Computed values

We ran DFT-r2SCAN on a neutral Pt vacancy (site 3 of 4) in Hf2Pt9Ga (P4/mmm) (24-atom cell, from the pure elements) and found that its defect formation energy is 2.22 eV.

We ran r2SCAN+D3(BJ) on Pd6SnBi2 (Cm) and found that its D(E) averaged from about 0.4 eV below to about 0.4 eV above E_F is 0.360 states/eV per atom.

We ran rSCAN on Mn2AlZn (P4/mmm) (remark: doubtful) and found that its mean atomic volume is 14.1 Å^3/atom.

We ran MACE-MPA-0 (machine-learned potential) on MgYSn2 (I4/mmm) and found that its G_VRH is 11.62 GPa, its isotropic Young's modulus in the Voigt–Reuss–Hill (VRH) scheme is 32.29 GPa, its elastic constant C11 is 54.79 GPa, its elastic constant C12 is 46.78 GPa, its elastic constant C13 is 39.47 GPa and its elastic constant C33 is 78.72 GPa.

We ran DFT-PBEsol on the (100) surface of Mg2HfO4 (C2/m) (5.3-Å-thick slab) and found that its electron affinity is 2.12 eV.

When a slab model of the (100) surface of TiAu (thickness ≈ 14 Å, Cu substituted for the outermost Au) is calculated with HSE12s, the net magnetic moment μ is 0.79 μB per atom.

When a phosphorus substitutional on nitrogen in Hf6N2O (P-31m) (sublattice concentration 1/6) is calculated with DFT-r2SCAN, the D(E) averaged from about 0.4 eV below to about 0.4 eV above E_F is 0.574 states/eV per atom.

We ran TPSS on a beryllium substitutional on magnesium in ordered Rb0.5Na0.5MgBi (P4mm) (sublattice concentration 1/8) and found that its theoretical max. energy gap near E_F is 0.285 eV and its theoretical HOMO-LUMO gap is 0.285 eV.

We ran DFT (LDA) on ordered In0.5Al0.5P (Cm) (remark: doubtful: it includes the strain energy of another functional's geometry) and found that its E_f is -0.39 eV per atom.

When the (110) surface of CaSnO3 (Cmcm) (6.0 Å film) is calculated with r2SCAN+D3(BJ)-ATM, the specific surface energy is 1.61 J m-2.

We ran HISS on the (100) surface of ordered In0.6Al0.4As0.8Sb0.2 (Imm2) (8.5-Å-thick slab) and found that its theoretical E_g is 1.75 eV.

When a neutral Pt-on-Rh antisite in ScRh2PtB (P4/mmm) (30-atom cell) is calculated with DFT-r2SCAN, the mean radial shift ⟨Δr⟩ of the defect's first neighbours (negative if inward) is 0.034 Å and the largest displacement magnitude among host-lattice atoms is 0.039 Å.

We ran DFT-HSE06 on a neutral fluorine-site vacancy (site 1 of 3) in Sc2InF7 (Cmmm) (30-site supercell, all Δμ = 0 relative to the elemental phases) and found that its defect formation energy is 6.38 eV.

We ran DFT-r2SCAN on a molybdenum substitutional on scandium in 2H-ScCuO2 (P63/mmc) (sublattice concentration 1/8) and found that its energy of substitution is 5.49 eV.

When a slab model of the (010) surface of La6Ag5Al (thickness ≈ 8 Å, indexed as {110} in the underlying cubic cell, Zn substituted for the outermost Ag) is calculated with DFT-r2SCAN (remark: doubtful), the D(E) averaged from about 0.2 eV below to about 0.2 eV above E_F is 0.930 states/eV per atom.

We ran DFT (LDA) on Sn substituting for Bi (site 3 of 4) in MgBi4O8 (P1) (1 in 8) (remark: doubtful: it includes the strain energy of another functional's geometry) and found that its energy of substitution is -2.15 eV.